SrFeIrO5 in P-1, 193Ir Mössbauer spectrum by r2SCAN meta-GGA -> mean isomer shift against Ir metal -0.18 mm/s
Ca2NiIr4P3 in P-4m2, 193Ir Mössbauer spectrum by r2SCAN meta-GGA -> mean isomer shift against Ir metal 0.08 mm/s
Fe4RuIr3 in I4/mmm, 193Ir Mössbauer spectrum by r2SCAN meta-GGA -> mean isomer shift against Ir metal 0.30 mm/s
Ti2NiIr2AgAl2 in P-4m2, 193Ir Mössbauer spectrum by r2SCAN meta-GGA -> mean isomer shift against Ir metal 1.24 mm/s
MgTi2Ir2CuAl2 in P-4m2, 193Ir Mössbauer spectrum by r2SCAN meta-GGA -> mean isomer shift against Ir metal 1.23 mm/s
La2MgIr3Al4 in P-4m2, 193Ir Mössbauer spectrum by r2SCAN meta-GGA -> mean isomer shift against Ir metal 1.33 mm/s
La2Ir4ZnGe3 in P-4m2, 193Ir Mössbauer spectrum by r2SCAN meta-GGA -> mean isomer shift against Ir metal 0.21 mm/s
Ru2Ir in Cm, 193Ir Mössbauer spectrum by r2SCAN meta-GGA -> mean isomer shift against Ir metal 0.78 mm/s
La2Ir4SnGe3 in P-4m2, 193Ir Mössbauer spectrum by r2SCAN meta-GGA -> mean isomer shift against Ir metal 0.03 mm/s
W2Ir9Pd in P4/mmm, 193Ir Mössbauer spectrum by r2SCAN meta-GGA -> mean isomer shift against Ir metal 0.32 mm/s
La2Ir4CuSi3 in P-4m2, 193Ir Mössbauer spectrum by r2SCAN meta-GGA -> mean isomer shift against Ir metal 0.68 mm/s
ScZr2Ir4Zn in R-3m, 193Ir Mössbauer spectrum by r2SCAN meta-GGA -> mean isomer shift against Ir metal 0.78 mm/s
La2Ir3Al9 in Cmcm, 193Ir Mössbauer spectrum by r2SCAN meta-GGA -> mean isomer shift against Ir metal 0.31 mm/s
RhIr2Cu in P4mm, 193Ir Mössbauer spectrum by r2SCAN meta-GGA -> mean isomer shift against Ir metal 0.23 mm/s
Fe3Ir4 in I4/mmm, 193Ir Mössbauer spectrum by r2SCAN meta-GGA -> mean isomer shift against Ir metal 0.17 mm/s
La2RuIr3As4 in P-4m2, 193Ir Mössbauer spectrum by r2SCAN meta-GGA -> mean isomer shift against Ir metal -0.24 mm/s
MgV4Ir5 in P4/mmm, 193Ir Mössbauer spectrum by r2SCAN meta-GGA -> mean isomer shift against Ir metal 1.18 mm/s
Zr2NiIr2CuAl2 in P-4m2, 193Ir Mössbauer spectrum by r2SCAN meta-GGA -> mean isomer shift against Ir metal 1.32 mm/s
ScCrIr2Sb2 in Pmn2_1, 193Ir Mössbauer spectrum by r2SCAN meta-GGA -> mean isomer shift against Ir metal 0.41 mm/s
NbV4Ir5 in P4/mmm, 193Ir Mössbauer spectrum by r2SCAN meta-GGA -> mean isomer shift against Ir metal 1.25 mm/s
ScZr2Ir3 in P4/mmm, 193Ir Mössbauer spectrum by r2SCAN meta-GGA -> mean isomer shift against Ir metal 1.44 mm/s
Zr2Ir3Si5 in Ibam, 193Ir Mössbauer spectrum by r2SCAN meta-GGA -> mean isomer shift against Ir metal 0.64 mm/s
WRh5Ir4 in P1, 193Ir Mössbauer spectrum by r2SCAN meta-GGA -> mean isomer shift against Ir metal 0.52 mm/s
V2Ir9Pt in P4/mmm, 193Ir Mössbauer spectrum by r2SCAN meta-GGA -> mean isomer shift against Ir metal 0.43 mm/s